(11-20) ordered Hg0.5Zn0.5S surface (R3m), t_film = 5.9 Å; HSE06 hybrid DFT; CBM depth below vacuum: 3.92 eV
(110) Y3PdZn2 surface (P4/mmm), t_film = 9.9 Å; r2SCAN+SOC; surface energy γ: 1.16 J m⁻²